At the optB88-vdW level, a neutral V_O center (site 1 of 3) in monoclinic BaCuB₂O₅ in C2 (27-atom supercell, referenced to the pure elements) (remark: doubtful: it includes the strain energy of another functional's geometry) shows a formation energy of 5.75 eV.